Simulation summary

Sr3Y8CuF32 (P1) by r2SCAN0 => E_compound − E_competing phases 55 meV/atom
TlInCl2 (Fm-3m) by r2SCAN+rVV10 (remark: with spin-orbit coupling) => E_compound − E_competing phases 51 meV/atom